First-principles data

* Sc2AlSi2 in C2/m, Sb substituting for Si, 1 in 12: r²SCAN lattice constant a 6.865 Å, lattice constant b 8.080 Å, lattice constant c 3.940 Å, mean distance from the doped site to its 9 nearest neighbours 2.838 Å, change in volume per atom 2.332 %
* cubic Au1 Ca2 Ga1 in Fm-3m: r²SCAN lattice constant a 7.251 Å
* RaCuB2O5 in C2, Al substituting for Cu, 12.5% Al: r²SCAN lattice constant a 6.463 Å, lattice constant b 9.178 Å, lattice constant c 4.250 Å, mean distance from the doped site to its 4 nearest neighbours 1.757 Å, change in volume per atom -0.215 %
* Pd2NiZn in Fm-3m, Au substituting for Pd, 1 in 16: r²SCAN (remark: doubtful: the cells may be in different spin or electronic states, so their differences needn't come from the stated change) lattice constant a 5.999 Å, change in volume per atom 0.852 %
* gamma′-TiCo3, Li on the Co site (Li_Co), site fraction 1/24: r²SCAN (remark: doubtful) lattice constant a 3.592 Å, mean distance from the doped site to its 12 nearest neighbours 2.582 Å, change in volume per atom 0.503 %
* RbSb in P21/c, Bi substituting for Sb (8-fold site), 1 in 16: HSE lattice constant a 7.507 Å, lattice constant b 7.222 Å, lattice constant c 14.01 Å, mean distance from the doped site to its 2 nearest neighbours 2.945 Å, change in volume per atom 0.467 %
* hexagonal Cu2 Ge1 La2 Sn1 in P-6m2, Ga on the Ge site (Ga_Ge), site fraction 1/4: r²SCAN lattice constant a 4.432 Å, lattice constant c 8.373 Å, mean distance from the doped site to its 3 nearest neighbours 2.548 Å, change in volume per atom 0.426 %
* rhombohedral Ge4 Pd2 Pt1 in R-3m, Ni on the Pt site (Ni_Pt), site fraction 1/4: r²SCAN lattice constant a 3.931 Å, lattice constant c 27.10 Å, mean distance from the doped site to its 8 nearest neighbours 2.512 Å, change in volume per atom -1.345 %
* Sc6InGa in P4/mmm, Sn substituting for Ga, 1 in 4: r²SCAN lattice constant a 4.472 Å, lattice constant c 8.920 Å, mean distance from the doped site to its 12 nearest neighbours 3.166 Å, change in volume per atom 1.104 %
* Zr2GeAsTe2 in P-4m2: rev-vdW-DF2 lattice constant a 3.912 Å, lattice constant c 8.615 Å, density 7.370 g/cm³, mean distance to the nearest neighbour 2.875 Å, mean distance from Ge to its 8 nearest neighbours 2.814 Å
* Ta5Al3 in Cmmm: r²SCAN lattice constant a 8.548 Å, lattice constant b 8.700 Å, lattice constant c 3.660 Å
* tetragonal Br6 Na1 Rb2 Sc1 in I4/m, S on the Br site (S_Br) (2-fold site), site fraction 1/30: r²SCAN lattice constant a 7.668 Å, lattice constant c 11.16 Å, mean distance from the doped site to its 2 nearest neighbours 2.693 Å, change in volume per atom -0.156 %
* orthorhombic Pd1 Sc1 in Cmcm: r²SCAN lattice constant a 3.377 Å, lattice constant b 9.843 Å, lattice constant c 4.477 Å, density 6.758 g/cm³, mean distance to the nearest neighbour 2.691 Å, shortest distance between two atoms 2.691 Å
* tetragonal Mo1 N1 Ti1 in P4/nmm: r²SCAN lattice constant a 3.059 Å, lattice constant c 7.595 Å, density 7.374 g/cm³, mean distance to the nearest neighbour 2.078 Å, shortest distance between two atoms 2.062 Å
* PtIn2 in Fm-3m, Ga substituting for In, 6.25% Ga: r²SCAN lattice constant a 6.378 Å, mean distance from the doped site to its 4 nearest neighbours 2.681 Å, change in volume per atom -1.200 %
* BaCa2Mg2In2 in R-3m, Pb substituting for In, 1 in 8: r²SCAN lattice constant a 5.134 Å, lattice constant c 30.35 Å, mean distance from the doped site to its 3 nearest neighbours 3.018 Å, change in volume per atom -0.501 %
* Bi1 Cu1 O3, (001) surface slab, thickness t ≈ 13 Å (ordered-cell indices): GGA-PBEsol lattice constant a 5.156 Å, lattice constant b 6.223 Å, mean distance to the nearest neighbour 1.896 Å, height between the outermost atoms 11.11 Å
* SiGe8C in Cm: GGA-PBEsol lattice constant a 6.700 Å, lattice constant b 3.861 Å, lattice constant c 15.99 Å, density 5.037 g/cm³, mean distance to the nearest neighbour 2.307 Å, mean distance from Si to its 4 nearest neighbours 2.384 Å
* tetragonal Ni2 Pt1 W1 in I-4m2: r²SCAN lattice constant a 3.653 Å, lattice constant c 7.703 Å, density 16.03 g/cm³, mean distance to the nearest neighbour 2.583 Å, shortest distance between two atoms 2.583 Å
* rhombohedral In1 O6 Sc1 Zn3 in R3m, Al on the Zn site (Al_Zn) (site 3 of 3), site fraction 1/9: r²SCAN lattice constant a 3.349 Å, lattice constant c 42.02 Å, mean distance from the doped site to its 4 nearest neighbours 1.805 Å, change in volume per atom -0.192 %
* tetragonal Al1 In2 Mg9 in P4/mmm, Ca on the Mg site (Ca_Mg) (site 1 of 4), site fraction 1/36: r²SCAN lattice constant a 4.459 Å, lattice constant c 13.29 Å, mean distance from the doped site to its 12 nearest neighbours 3.196 Å, change in volume per atom 1.378 %
* trigonal Co7 Fe1 Ni2 in P3m1, Zn on the Co site (Zn_Co) (site 3 of 7), 14.3% Zn doping: GGA-PBEsol lattice constant a 2.477 Å, lattice constant c 20.14 Å, mean distance from the doped site to its 12 nearest neighbours 2.522 Å, change in volume per atom 2.614 %
* tetragonal Mg2 Sn1 Ti1 in P4/mmm, In on the Mg site (In_Mg), site fraction 1/16: r²SCAN lattice constant a 4.238 Å, lattice constant c 4.410 Å, mean distance from the doped site to its 12 nearest neighbours 3.046 Å, change in volume per atom 0.339 %
* hexagonal Ga2S3, Au on the Ga site (Au_Ga) (site 1 of 2), site fraction 1/12: HSE lattice constant a 6.523 Å, lattice constant c 18.25 Å, mean distance from the doped site to its 4 nearest neighbours 2.636 Å, change in volume per atom 0.547 %